Calculated properties

r2SCAN+SOC run on ordered Y6Si0.5Ge0.5Te3Se2 (space group C2/m) (remark: doubtful: it includes the strain energy of another functional's geometry) finished: formation energy = -1.71 eV/atom
rev-vdW-DF2 run on B4N3P (space group Imm2) finished: volume = 10.8 Å³/atom
hybrid DFT (HSE06) run on NiBiF5 (space group C2/c), S substituting for F (site 1 of 3), 1 in 20 (remark: not the ground state) finished: calculated widest gap near the Fermi level = 2.353 eV, calculated gap between filled and empty levels = 1.910 eV, net spin moment of the cell = 9 μB, largest spin moment on one atom = 1.802 μB
SOGGA11 run on Nb3S4 (space group P63/m), Br substituting for S (6-fold site), 4.17% Br finished: density of states within about 0.4 eV of the Fermi level = 0.432 states/eV per atom
DFT (LDA) run on hexagonal OZr, Pt substituting for Zr (3-fold site), with 5.56% platinum finished: density of states within about 0.4 eV of the Fermi level = 0.209 states/eV per atom
WC run on Li2SnGeS4 (space group Cm), Ga substituting for Sn, 1 in 4 (remark: doubtful) finished: net spin moment of the cell = 0.333 μB, largest spin moment on one atom = 0.074 μB
HISS run on GaHfV (space group P4/nmm), (100) face, 7.4 Å thick (remark: doubtful: it includes the strain energy of another functional's geometry) finished: surface energy = 2.46 J/m2
r2SCAN+rVV10 run on Mg3O14P2Pb3Te (space group P321), Sb substituting for P, 1/4 substitution finished: calculated widest gap near the Fermi level = 3.315 eV, calculated gap between filled and empty levels = 3.315 eV; vs measured: undoped Mg3O14P2Pb3Te (trigonal, P321): band gap 4.96 eV
DFT (r2SCAN) run on AlGaGeO5 (space group Cmc2_1) finished: mean electron effective mass = 0.34 m_e
hybrid DFT (HSE06) run on ordered Nb2In0.5Ga0.5B (space group P-6m2), Hg substituting for Ga, 1/4 substitution finished: density of states within about 0.4 eV of the Fermi level = 0.246 states/eV per atom
r2SCAN+rVV10 run on CoPSe (space group Pbca), (001) surface, 5.5 Å film finished: work function = 4.93 eV
DFT (LDA) run on Pt5AgSi (space group P4/mmm), neutral Si vacancy, 28-atom cell, from the pure elements (remark: doubtful: it includes the strain energy of another functional's geometry) finished: formation energy = 4.44 eV